With optB88-vdW, we obtain for TaS2H (R3m) an elastic constant C13 of 11.56 GPa, an elastic constant C33 of 48.68 GPa, an elastic constant C44 of 13.89 GPa and a Poisson's ratio (Hill average) of 0.244.
With AM05, we obtain for Ba$_{2}$SeH$_{2}$ (I4/mmm) an elastic constant C13 of 19.66 GPa, an elastic constant C33 of 60.23 GPa, an elastic constant C44 of 12.01 GPa, a Poisson's ratio (Hill average) of 0.294, a longitudinal speed of sound in a polycrystal of 3.386 km/s and a transverse speed of sound in a polycrystal of 1.827 km/s.
Calculations on Li$_{2}$CdSiTe$_{4}$ (I$\bar{4}$2m) with LDA yield an elastic constant C13 of 28.16 GPa, an elastic constant C33 of 38.79 GPa, an elastic constant C44 of 10.42 GPa, a Poisson's ratio (Hill average) of 0.361, a longitudinal speed of sound in a polycrystal of 3.184 km/s and a transverse speed of sound in a polycrystal of 1.485 km/s.
Calculations on ordered Al$_{0.25}$Ga$_{0.75}$OF (P3m1) with HSE06+D3(BJ) yield an elastic constant C13 of 44.92 GPa, an elastic constant C33 of 436.2 GPa, an elastic constant C44 of 55.31 GPa and a Poisson's ratio (Hill average) of 0.319.
Calculations on Sr$_{2}$PtAu (P4/mmm) with HSE06 yield an elastic constant C13 of 28.93 GPa, an elastic constant C33 of 74.18 GPa, an elastic constant C44 of 20.70 GPa, a Poisson's ratio (Hill average) of 0.294, a longitudinal speed of sound in a polycrystal of 2.889 km/s and a transverse speed of sound in a polycrystal of 1.559 km/s.
With LDA, we obtain for K$_{2}$SnH$_{6}$ (P$\bar{3}$m1) an elastic constant C13 of 13.55 GPa, an elastic constant C33 of 42.47 GPa, an elastic constant C44 of 16.47 GPa, a Poisson's ratio (Hill average) of 0.230, a longitudinal speed of sound in a polycrystal of 4.085 km/s and a transverse speed of sound in a polycrystal of 2.419 km/s.
With r2SCAN, we obtain for ordered MgS$_{0.8}$Te$_{0.2}$ (I$\bar{4}$m2) an elastic constant C13 of 47.34 GPa, an elastic constant C33 of 62.50 GPa, an elastic constant C44 of 26.57 GPa, a Poisson's ratio (Hill average) of 0.345, a longitudinal speed of sound in a polycrystal of 5.575 km/s and a transverse speed of sound in a polycrystal of 2.712 km/s.
Calculations on ordered Mg$_{0.8}$Zn$_{0.2}$O (R$\bar{3}$m) with PBEsol yield an elastic constant C13 of 79.12 GPa, an elastic constant C33 of 340.1 GPa, an elastic constant C44 of 93.13 GPa, a Poisson's ratio (Hill average) of 0.233, a longitudinal speed of sound in a polycrystal of 8.507 km/s and a transverse speed of sound in a polycrystal of 5.021 km/s.
Calculations on Ru$_{2}$GeAl (P4/mmm) with PBEsol yield an elastic constant C13 of 145.3 GPa, an elastic constant C33 of 387.4 GPa, an elastic constant C44 of 79.18 GPa, a Drude plasma energy (mean over directions) of 6.600 eV, a Drude plasma energy (in the basal plane) of 6.756 eV and a Drude plasma energy (along c) of 6.277 eV.
Calculations on CuAgCdSnS$_{4}$ (I$\bar{4}$) with GAM yield an elastic constant C13 of 37.66 GPa, an elastic constant C33 of 59.20 GPa, an elastic constant C44 of 26.80 GPa, a Poisson's ratio (Hill average) of 0.314, a longitudinal speed of sound in a polycrystal of 4.027 km/s and a transverse speed of sound in a polycrystal of 2.095 km/s.
Calculations on KLaBaF$_{6}$ (P3) with r2SCAN (remark: doubtful) yield an elastic constant C13 of 37.82 GPa, an elastic constant C33 of 117.1 GPa, an elastic constant C44 of 27.34 GPa, a Poisson's ratio (Hill average) of 0.305, a longitudinal speed of sound in a polycrystal of 4.547 km/s and a transverse speed of sound in a polycrystal of 2.409 km/s.
Calculations on MoMgZn$_{2}$ (P4/mmm) with PBEsol yield an elastic constant C13 of 71.72 GPa, an elastic constant C33 of 157.5 GPa, an elastic constant C44 of 49.95 GPa, a Drude plasma energy (mean over directions) of 5.881 eV, a Drude plasma energy (in the basal plane) of 6.378 eV and a Drude plasma energy (along c) of 4.734 eV.